Calculated properties

ordered TaTe₀.₅S₁.₅ (No. 11) by DFT-r2SCAN => formation energy from the elements -0.99 eV atom⁻¹
La2Pd7Al12 (P-6) by DFT-r2SCAN => formation energy from the elements -0.81 eV atom⁻¹
vanadium manganese silicide V₃Mn₃Si₂ (No. 160) by DFT-r2SCAN => formation energy from the elements -0.39 eV atom⁻¹
zirconium silicide Zr₃Si₂ (No. 127) by DFT-PBEsol => formation energy from the elements -0.96 eV atom⁻¹; vs lab value: formation enthalpy -92 kcal/mol (tetragonal)